- reactant complex of the gas-phase protolysis Ir(hfac)(CO)2 + N2H4 → Ir(NH2NH)(CO)2 + Hhfac, singlet; Hhfac: hexafluoroacetylacetone (enol), hfac: hexafluoroacetylacetonate: ωB97X-D3(BJ) H-O distance (bond that the reaction forms) 2.32 Å, H-O Mayer bond order (bond that the reaction forms) 0.00
- reactant complex of the gas-phase protolysis Cu(dmap)2 + HN(CH3)2 → Cu(N(CH3)2)(dmap) + Hdmap, doublet; Hdmap: 1-dimethylamino-2-propanol, dmap: 1-dimethylamino-2-propoxide: ωB97X-D3(BJ) H-O distance (bond that the reaction forms) 2.57 Å, H-O Mayer bond order (bond that the reaction forms) 0.00